r2SCAN+rVV10 run on L12 Fe3Pt (space group No. 221), point defect Co(Pt), 1 in 8 finished: mean density of states in a window of roughly ±0.4 eV centred on E_F = 0.856 states/eV per atom, spin polarization around the Fermi energy = -74.27 %, total spin magnetic moment of the cell = 75.34 μ_B, maximum spin magnetic moment on a single atom = 3.076 μ_B
PBEsol run on Ta4Nb5 (space group No. 139) finished: ΔH_f = 0.00 eV/atom